{"formula": "Ca₂PdAg intermetallic", "sg": "#225", "xc": "DFT-r2SCAN", "palladium 4d occupation number per atom": 9.7, "occupied Pd 4d band centre relative to EF [eV]": -2.78, "silver 4d occupation number per atom": 9.9, "occupied Ag 4d band centre relative to EF [eV]": -5.28}
{"formula": "bismuth tin molybdenum oxide BiSnMoO₆", "sg": "#102", "xc": "r2SCAN+U", "bismuth 6s occupation number per atom": 1.7, "centroid of the occupied Bi 6s PDOS (E_VBM = 0) [eV]": -8.65, "bismuth 6p occupation number per atom": 1.2, "centroid of the occupied Bi 6p PDOS (E_VBM = 0) [eV]": -5.06, "tin 5s occupation number per atom": 0.7, "centroid of the occupied Sn 5s PDOS (E_VBM = 0) [eV]": -7.94}
{"formula": "La₃Zn₄Al₂ intermetallic", "sg": "#12", "xc": "DFT-r2SCAN", "lanthanum 5d occupation number per atom": 2.5, "occupied La 5d band centre relative to EF [eV]": -1.83, "lanthanum 4f occupation number per atom": 0.2, "occupied La 4f band centre relative to EF [eV]": -1.17, "zinc 3d occupation number per atom": 9.9, "occupied Zn 3d band centre relative to EF [eV]": -7.20}
{"formula": "Y₅In₂Bi intermetallic", "sg": "#140", "xc": "DFT-r2SCAN", "yttrium 4d occupation number per atom": 2.0, "occupied Y 4d band centre relative to EF [eV]": -1.53, "indium 5s occupation number per atom": 1.2, "occupied In 5s band centre relative to EF [eV]": -5.74, "indium 5p occupation number per atom": 2.6, "occupied In 5p band centre relative to EF [eV]": -1.70}
{"formula": "ZrCoAl₃ intermetallic", "sg": "#62", "xc": "DFT-r2SCAN", "zirconium 4d occupation number per atom": 3.1, "occupied Zr 4d band centre relative to EF [eV]": -1.84, "cobalt 3d occupation number per atom": 8.1, "occupied Co 3d band centre relative to EF [eV]": -1.70, "aluminum 3p occupation number per atom": 2.2, "occupied Al 3p band centre relative to EF [eV]": -3.36}
{"formula": "WMo₂Se₂S₄", "sg": "#156", "xc": "r2SCAN+rVV10", "tungsten 5d occupation number per atom": 5.0, "centroid of the occupied W 5d PDOS (E_VBM = 0) [eV]": -2.96, "molybdenum 4d occupation number per atom": 5.1, "centroid of the occupied Mo 4d PDOS (E_VBM = 0) [eV]": -3.81, "selenium 4p occupation number per atom": 4.2, "centroid of the occupied Se 4p PDOS (E_VBM = 0) [eV]": -3.49}
{"formula": "IrAuSn₂ intermetallic", "sg": "#164", "xc": "DFT-r2SCAN", "iridium 5d occupation number per atom": 8.2, "occupied Ir 5d band centre relative to EF [eV]": -2.84, "gold 5d occupation number per atom": 9.6, "occupied Au 5d band centre relative to EF [eV]": -5.22, "tin 5s occupation number per atom": 1.5, "occupied Sn 5s band centre relative to EF [eV]": -7.66}
{"formula": "HfZrAuC", "sg": "R3m", "xc": "DFT-r2SCAN", "hafnium 5d occupation number per atom": 2.9, "occupied Hf 5d band centre relative to EF [eV]": -3.10, "zirconium 4d occupation number per atom": 3.0, "occupied Zr 4d band centre relative to EF [eV]": -2.58, "gold 5d occupation number per atom": 9.6, "occupied Au 5d band centre relative to EF [eV]": -4.83}